Calculated properties

B3LYP-D4/C-PCM run on first transition state in the aqueous cleavage of the Ti-N bond of TiF3-NH2 (a cluster model of the oxidised surface of a nitride of Ti) by HF2⁻, 3 further explicit waters, etchant at 1 mol/L, a path on which the metal first binds the new group; at this point: Ti-F forms finished: Ti–N distance to the leaving group = 2.216 Å, imaginary frequency (absolute value) = 82 cm⁻¹, length of the partially formed Ti-F bond = 3.045 Å, entering group–reaction centre–leaving group angle = 97 deg
ωB97X-D3(BJ) run on transition state of the gas-phase ligand exchange Ti(N(CH3)2)4 + BCl3 → Ti(N(CH3)2)3Cl + BCl2N(CH3)2, singlet pathway finished: r(Ti–N) for the bond being broken = 2.62 Å, MBO of the breaking Ti–N bond = 0.12, r(B–Cl) for the bond being broken = 2.35 Å, MBO of the breaking B–Cl bond = 0.38, r_Ti–Cl (forming bond) = 2.37 Å, Mayer bond order of the incipient Ti···Cl bond = 0.82